Q: What does r2SCAN give for B7NP6 (space group I-4m2)?
A: The lattice constant a is 3.130 Å, the lattice constant c is 30.83 Å, the density is 3.029 g/cm³ and the mean distance to the nearest neighbour is 1.904 Å.

Q: What does r2SCAN give for Sr2CaCoS6 (space group P21/c)?
A: The mean distance from the Co site to its 6 nearest neighbours is 2.335 Å.

Task: estimate the SOGGA result for RuCuPtAl (space group F-43m) (remark: doubtful).
Answer: density of states within about 0.2 eV of the Fermi level 1.188 states/eV per atom and largest spin moment on one atom 0.442 μB

Task: estimate the HSE12 result for Bi2Si3Se9 (space group P63/m).
Answer: theoretical band gap 2.42 eV